Calculated properties

| Crystal | Space group | Theory | Result |
|---|---|---|---|
| PdZn₃Al₁₂ | P4/mmm, tetragonal | r2SCAN meta-GGA | mean Bader charge (Pd) -2.04 e; mean Bader charge (Zn) -0.62 e; mean Bader charge (Al) 0.33 e |
| La₆Ga₂C | P2₁/c, monoclinic | r2SCAN meta-GGA | mean Bader charge (La) 0.94 e; mean Bader charge (Ga) -1.83 e; mean Bader charge (C) -1.99 e |
| SeOF2 | Pca21 | r²SCAN+rVV10 | mean Bader charge (Se) 2.31 e; mean Bader charge (O) -1.08 e; mean Bader charge (F) -0.61 e |
| NbIrZn2 | Pmmn | r2SCAN meta-GGA | mean Bader charge (Nb) 1.33 e; mean Bader charge (Ir) -1.57 e; mean Bader charge (Zn) 0.12 e |